Calculated properties

Task: estimate the r²SCAN result for Nb at the Σ5 (310)[001] symmetric tilt grain boundary in bcc Mo (most stable site, one solute atom per 0.78 nm²).
Answer: distance from the Nb solute to the nearest Mo atom 2.66 Å, Bader charge of the niobium solute 0.67 e and Nb solute Voronoi volume 17.8 Å3